lanthanum yttrium oxide (La5YO9) (P3m1), (0001)-plane biaxial strain: +2.4%
functional: MACE-MPA-0+D3(BJ) (machine-learned potential)
energy relative to the unstrained cell: 11.01 meV/atom
mean in-plane stress, positive in tension: 4.568 GPa

La2K2SiC3O12 (Pm), (001)-plane biaxial strain: +0.75%
functional: PBEsol
remark: doubtful
hole mass (harmonic mean over directions): 2.463 m_e

ordered Al0.75Ga0.25P0.25As0.75 (Pmm2)
functional: PET-OMAD-S (machine-learned potential)
volume: 22.2 Å³ per atom

barium titanium tin oxide (Ba2TiSnO6) (Pmm2), (100)-plane biaxial strain: -2.4%
functional: PBE
volume: 13.6 Å³ per atom